Simulation summary

NH4YbCl3 (No. 146) / HSE06 / calculated band gap: 2.7 eV
ZnIn2Bi (No. 160) / r2SCAN+rVV10 / DOS at the Fermi level (SOC included): 0.38 per eV per atom